DFT results

Ba3TaTi2O9 (space group P4/mmm), under uniaxial strain of -4.5% in the [100] direction by DFT-PBE => largest spin moment on one atom 0.001 μB, energy relative to the unstrained cell 25.38 meV/atom, uniaxial stress, positive in tension -13.88 GPa
TiClF (space group P6_3/mmc) by DFT-HSE06 => calculated band gap 0.00 eV
rock-salt zirconium monocarbide by PET-OMat-S (machine-learned potential) => bulk modulus 218 GPa [measured: bulk modulus = 206 GPa (298 K)]
ordered Sn0.5Ge0.5C7 (space group P-4m2) by GFN1-xTB (tight binding) => volume 7.3 Å³ per atom
tungsten trisulphide (space group P4/nmm) by DFT-r2SCAN (remark: doubtful: it relaxed to a cell whose proportions differ from the given one's by over 8%) => lowest optical phonon at the zone centre (negative if imaginary) -114.7 cm⁻¹
calcium nitride hydride (space group P-3m1) by HSE06@PBE => calculated smallest direct gap 2.933 eV
CdGeAs4C2 (space group P-6m2) by DFT-PBEsol => energy of formation 0.82 eV per atom
HfNbTiN3 (space group Imm2) by PET-OMat-S (machine-learned potential) => bulk modulus 267 GPa
Sb2B3N5 (space group R3m) by DFT-PBEsol => volume 9.4 Å³ per atom
tungsten (space group Im-3m), (001)-plane biaxial strain: -2% by DFT-PBEsol (remark: doubtful) => energy relative to the unstrained cell 22.59 meV/atom
KAuO5 (space group Ibam) by HSE06@PBE => calculated smallest direct gap 3.042 eV
Hf2CSi (space group R-3m), (0001)-plane biaxial strain: +1% by SevenNet-0 (machine-learned potential) => volume 15.9 Å³ per atom
La2TiBiO6 (space group R3) by DFT-PBEsol => net moment 0.00 μB per atom
LaYAl2O6 (space group R32), +1% uniaxial strain along [0001] by HSE06@PBE => calculated smallest direct gap 6.751 eV
ordered Zr0.5Ti0.5O2 (space group I-4m2) by DFT-PBE => mean electron mass 0.78 electron masses
Ti2VCN2 (space group P-3m1), under uniaxial strain of +1.6% in the [0001] direction by PET-MAD-S 1.6 (machine-learned potential) => energy relative to the unstrained cell 2.558 meV/atom, uniaxial stress, positive in tension 5.454 GPa
lonsdaleite (carbon) (space group P6_3/mmc), P = 6 GPa by DFT-PBEsol => hole mass (harmonic mean over directions) 0.454 m_e [measured: C (diamond, Fd-3m) at ambient pressure: hole mass = 0.75 m_e (298 K)]
Si2GeSn (space group P-4m2) by vdW-DF-cx => energy of formation 0.12 eV per atom
NaWO3 (space group Pm-3m) by DFT-r2SCAN => density of states within about 0.2 eV of the Fermi level 0.197 states/eV per atom
magnesium aluminum oxide (space group R3m), -1.5% biaxial strain in (0001), no Poisson relaxation by HSE06@PBE => calculated band gap 6.43 eV
SnSi3O8 (space group C2/m), -3% biaxial strain in the (010) plane by DFT-r2SCAN (remark: doubtful) => energy relative to the unstrained cell 27.53 meV/atom
In2Ga3YN6 (space group P3m1) by HSE06@PBE => calculated band gap 1.58 eV
ordered Ga0.5Al0.5N (space group P3m1) by PET-OMat-S (machine-learned potential) => bulk modulus 180 GPa
ordered Sn0.5Ge0.5 (space group P6_3mc), (11-20)-plane biaxial strain: +2.4% by SCAN => calculated band gap 0.00 eV
NaTaSO2 (space group P4/mmm), +1% biaxial strain in the (110) plane by GW (G₀W₀@PBE) => calculated smallest direct gap 2.352 eV
KLaSn2O6 (space group Amm2) by DFT-PBE (remark: doubtful) => hole mass (harmonic mean over directions) 2.005 m_e
cubic inverse perovskite Ca3SiO by DFT-PBEsol (remark: without LO-TO splitting) => top optical phonon 355 cm⁻¹
Li2TaNbO6 (space group R3) by DFT-PBE => calculated band gap 3.44 eV
Pt3PdGe2Si2 (space group Pm), at 8 GPa by DFT-r2SCAN => density of states within about 0.2 eV of the Fermi level 0.229 states/eV per atom
InGa5P3As3 (space group Pm) by MACE-MPA-0+D3(BJ) (machine-learned potential) (remark: without LO-TO splitting) => top optical phonon 364 cm⁻¹
La2Ti3AuSi4 (space group P-4m2) by SevenNet-0 (machine-learned potential) => volume 19.8 Å³ per atom
CsLuS2 (space group R-3m) by revTPSS => hole mass (harmonic mean over directions) 0.476 m_e